According to GGA-PBEsol, Ga₄V₂Ca [I4/mmm, #139] (remark: without LO-TO splitting) has a highest optical phonon frequency at Γ of 277 1/cm.

At the HSE level, phosphorus substituting for carbon (PC) in BaNCOI [Pnma, #62] (substitution level 1/8) shows a calculated widest DOS gap near the Fermi level EF of 1.921 eV, a calculated occupied-unoccupied gap of 1.603 eV, a M_tot per cell of 1 Bohr magnetons and a maximum atom-resolved spin moment of 0.212 Bohr magnetons.

According to GGA-PBEsol, Cd₂Ge₂As₃P [C2, #5] has an enthalpy of formation of -0.07 eV/atom.

At the r²SCAN level, a neutral As-on-P antisite (site 4 of 6) in In2Ga2P3As [P3m1] (48-atom cell) shows a mean outward relaxation of the nearest neighbours around the defect of 0.062 Å and a maximum host-atom displacement of 0.063 Å.

At the LDA level, InAu₂Mg₃Ge₃ [Cm, #8] (remark: doubtful: it includes the strain energy of another functional's geometry) shows an enthalpy of formation of -0.22 eV/atom.

At the r²SCAN level, a (100)-oriented surface of NiRh₃B₂ [C2/m, #12] (5.5 Å thick film) shows a WF of 4.67 eV.

According to MACE-MPA-0 (machine-learned potential), Cd₄Ni₁₆LuY₃ [P-43m, #215] has a G_Hill of 57.49 GPa, a VRH-averaged elastic modulus E of 149.9 GPa, a highest Gamma-point phonon wavenumber of the calculated cell of 247.6 1/cm, an excess enthalpy over a mechanical mixture of F-43m YNi₄Cd and F-43m LuNi₄Cd of 0.008 meV/atom, a Poisson's ratio (Hill) of 0.304 and a speed of sound (longitudinal, polycrystalline) of 4.833 km s⁻¹.

At the LDA level, a neutral gallium-on-aluminum antisite (GaAl) in a sheet of AlGaS₃ (calculated in a cell of 20 atoms) shows a conduction band minimum below the vacuum level of 4.49 eV.

According to optB88-vdW, the (100) surface of Pd7CuAs2 [I4/mmm] (4.0 Å film) has a WF of 4.71 eV.

According to GGA-PBEsol, a (110)-oriented surface of Mo₂NbTi [Fm-3m, #225] (6.7 Å thick film) has a density of states N(E) averaged over approximately EF ± 0.2 eV of 1.159 states/eV per atom.

According to GGA-PBEsol, a neutral sulfur vacancy (VS) (site 1 of 5) in Zn₄Cd₄S₅Te₃ [P3m1, #156] (supercell size: 48 atoms, reference: pure elements) has a defect formation energy of 2.85 eV.

At the GGA-PBEsol level, a (001)-oriented surface of TbB₁₂ [Fm-3m, #225] (7.4 Å thick film) shows a magnetic moment per atom of 0.44 μB/atom.